Computed values

[MACE-MPA-0 (machine-learned potential)] Ba4Zr3Se10 (space group No. 139) (remark: without LO-TO splitting): highest zone-center phonon = 224 cm⁻¹
[PET-OMat-S (machine-learned potential)] ScMnSn (space group No. 62) (remark: without LO-TO splitting): highest zone-center phonon = 223 cm⁻¹
[PBEsol] NaPb4Ta3O12 (space group Im-3m) (remark: without LO-TO splitting): highest zone-center phonon = 845 cm⁻¹
[MACE-MPA-0 (machine-learned potential)] RuGa2 (space group No. 123) (remark: without LO-TO splitting): highest zone-center phonon = 224 cm⁻¹